DFT results

| Compound | System | Theory | Remark | Cl 2p3/2 BE shift from the 5-atom average of Cl bonded to Ta in gas-phase TaCl₅ [eV] | Initial-state contribution to the Cl 2p3/2 core-level shift relative to Cl bonded to Ta in gaseous TaCl₅, a mean over 5 such atoms [eV] | Final-state component of the Cl 2p3/2 core-level shift (CLS) vs. Cl bonded to Ta in gas-phase TaCl₅, mean of 5 such atoms [eV] |
|---|---|---|---|---|---|---|
| α-cristobalite SiO₂(101) slab terminated by 2.4 Me3SiO and 2.4 OH groups per nm² of surface | Cl atom (bonded to Ta; Cl-Ta 2.26 Å) of intact adsorbed TaCl5, θ = 0.61 nm⁻² | r²SCAN ΔSCF on r²SCAN+rVV10 geometries | not checked against measurements; one of several forms of this termination | -1.30 | -0.49 | -0.81 |